With r²SCAN+D4, we obtain for SiSe2 (space group P-3m1) a median energy of optical excitations of 5.496 eV.

With MS0, we obtain for BPH5Br (space group Cmc21) a median energy of optical excitations of 9.609 eV.

With r2SCAN meta-GGA, we obtain for tetragonal AgInSe2 (+0.8% uniaxial strain along [001]) a median energy of optical excitations of 4.139 eV, an E_strain of 0.120 meV per atom and a uniaxial stress σ (positive in tension) of 0.173 GPa.

With r²SCAN+D3(BJ), we obtain for HfO3 (space group Cmcm) (-0.5% biaxial strain in the (010) plane) a median energy of optical excitations of 10.12 eV, an E_strain of 0.768 meV per atom and a direction-averaged in-plane stress σip (positive for tension) of -1.810 GPa.

With r²SCAN+rVV10, we obtain for MoO3-II (-0.5% biaxial strain in the (001) plane) a median energy of optical excitations of 5.900 eV, an E_strain of 0.499 meV per atom and a direction-averaged in-plane stress σip (positive for tension) of -1.318 GPa.

Calculations on NaLiHfTeO6 (space group R3) with r2SCAN meta-GGA yield a median energy of optical excitations of 10.00 eV.

Calculations on F3TlYb (space group Pm-3m, cubic) with DFT (PBEsol) (remark: 4f levels left out) yield a median energy of optical excitations of 7.690 eV.

Calculations on Sr2SnPtO6 (space group Fm-3m) with EV93 yield a median energy of optical excitations of 5.987 eV.